HSE06 predicts that Na3BSe3 (P21/c, #14) has a net magnetization of 0.00 Bohr magnetons per atom. r2SCAN+rVV10 predicts that Bi2Po3 (R-3m, #166) has a net magnetization of 0.00 Bohr magnetons per atom. PBEsol gives Pt2CuAl4 (R-3m) a net magnetization of 0.00 Bohr magnetons per atom. r2SCAN gives La2Zn6Si3 (P-62m, #189) a net magnetization of 0.00 Bohr magnetons per atom. r2SCAN predicts that CaAg3 (P63/mmc) has a net magnetization of 0.00 Bohr magnetons per atom. r2SCAN gives Ti2InC MAX phase a net magnetization of 0.00 Bohr magnetons per atom. r2SCAN gives Ti12Ir2PtSi (Fm-3, #202) a net magnetization of 0.00 Bohr magnetons per atom. r2SCAN gives Zr2FeNiSb2 (I-42d, #122) a net magnetization of 0.00 Bohr magnetons per atom. HSE06 predicts that NaLaAg2(BO3)2 (P21/c, #14) has a net magnetization of 0.00 Bohr magnetons per atom. r2SCAN predicts that LaNb7O19 (P321) has a net magnetization of 0.00 Bohr magnetons per atom. r2SCAN predicts that Sc3MoN4 (Pm-3m, #221) has a net magnetization of 0.00 Bohr magnetons per atom. r2SCAN+U gives inverse spinel NiAl2O4 (Imma, #74) a net magnetization of 0.00 Bohr magnetons per atom. r2SCAN+rVV10 predicts that CdGaAsS (R3m, #160) has a net magnetization of 0.00 Bohr magnetons per atom. r2SCANh gives IrTa3O9 (P6322, #182) a net magnetization of 0.00 Bohr magnetons per atom. r2SCAN+rVV10 predicts that Mg2Cd3Se5 (I-4m2, #119) has a net magnetization of 0.00 Bohr magnetons per atom. r2SCAN+rVV10 gives Ho3AsSeS (Imm2, #44) (remark: 4f moments left out) a net magnetization of 0.00 Bohr magnetons per atom. r2SCAN predicts that Sr3GeO (Pnma) has a net magnetization of 0.00 Bohr magnetons per atom. r2SCAN predicts that Ba2Be2TiO6 (R-3m, #166) has a net magnetization of 0.00 Bohr magnetons per atom. PBEsol predicts that Na3C6S (P21/m, #11) has a net magnetization of 0.00 Bohr magnetons per atom. r2SCAN predicts that Sr17LaCoTi6Ge2O36 (I4mm) has a net magnetization of 0.00 Bohr magnetons per atom. r2SCAN+rVV10 predicts that CsAu5Ga8 (Cmmm, #65) has a net magnetization of 0.00 Bohr magnetons per atom. r2SCAN gives Nb5C4N (P3m1, #156) a net magnetization of 0.00 Bohr magnetons per atom. HSE06+D3 predicts that ScIrSeS2 (Pnma, #62) has a net magnetization of 0.00 Bohr magnetons per atom. r2SCAN gives Ni2Be (I4/mcm, #140) a net magnetization of 0.00 Bohr magnetons per atom. r2SCAN+rVV10 predicts that Rb3KGa4O8 (P21/c, #14) has a net magnetization of 0.00 Bohr magnetons per atom. r2SCAN+rVV10 gives Ta3W4GeSi13 (C2, #5) a net magnetization of 0.00 Bohr magnetons per atom. r2SCAN predicts that Ti7B10N2 (R-3m) has a net magnetization of 0.00 Bohr magnetons per atom. r2SCAN gives Ta12C7N (P1) a net magnetization of 0.00 Bohr magnetons per atom. r2SCAN predicts that AlV6S12 (Imm2, #44) has a net magnetization of 0.47 Bohr magnetons per atom. r2SCAN gives GeO2 (Pbca) a net magnetization of 0.00 Bohr magnetons per atom. r2SCAN predicts that CrMnSi4 (Cmmm, #65) has a net magnetization of 0.00 Bohr magnetons per atom. r2SCAN+rVV10 predicts that RbPrZnS3 (Cmcm) (remark: 4f moments left out) has a net magnetization of 0.00 Bohr magnetons per atom.